DFT results

Task: estimate the r²SCAN result for a (0001)-oriented BaAg2 surface in P6/mmm.
Answer: surface energy per unit area 0.69 J/m²